Simulation summary

We ran WC on GeSeO in P31 (remark: doubtful: it includes the strain energy of another functional's geometry) and found that its GeO₂–GeSe₂ mixing energy (P3121 endmembers as reference) is 66.60 meV/atom.